At the DFT-PBEsol level, spinel Sc2CdSe4 shows a directionally averaged hole effective mass (harmonic mean) of 0.253 m0.